compound	symmetry	functional	volume [Å3/atom]
Sn3Te2	P21/m	PBE	33.3